Simulation summary

DD-PBE0 on HSE06 geometries run on wurtzite gallium nitride [P63mc], V_N–Zn_Ga complex, charge +1, spin 1/2, about Cs symmetry, nucleus: Ga with 3 N at 1.89 Å, 3.51 Å from the atom with the most spin (remark: this charge is never the stable one; the isotropic part lacks core polarization) finished: ⁶⁹Ga isotropic hyperfine coupling = 26.8 MHz, ⁶⁹Ga anisotropic hyperfine parameter b (A∥ = a + 2b) = 24.6 MHz